Calculated properties

DFT (r2SCAN) gives Ge1 Ni1 Zr1 (space group Pnma, #62) an interband contribution to ε_2 at 0.5 eV of 29, an interband contribution to ε_2 at 0.75 eV of 42, an interband contribution to ε_2 at 1 eV of 42, an interband contribution to ε_2 at 1.25 eV of 33, an interband contribution to ε_2 at 1.5 eV of 25 and an interband contribution to ε_2 at 2 eV of 21.

DFT (r2SCAN) gives C1 Ga1 Mo1 Ti1 (space group P6₃mc, #186) an unscreened free-electron (Drude) plasma energy of 3.80 eV, a lowest principal unscreened plasma frequency of 2.88 eV, a lowest bulk plasmon energy of 19.20 eV, a solar absorptance of an opaque sample of 47 %, a luminous transmittance of a 10 nm thick film of 23 % and a width of the energy range where the principal components of Re ε differ in sign of 0.04 eV.

hybrid DFT (HSE06) gives YSbOSe2 (space group P4/nmm) a calculated band gap of 0.00 eV.

DFT (r2SCAN) predicts that Cu5 La1 Mg7 (space group Imm2, #44) has an unscreened free-electron (Drude) plasma energy of 3.77 eV, a lowest principal unscreened plasma frequency of 3.54 eV, a lowest bulk plasmon energy of 11.31 eV, a plasmonic figure of merit −ε′/ε″ at 633 nm of 0.83, a solar absorptance of an opaque sample of 26 % and a luminous transmittance of a 10 nm thick film of 29 %.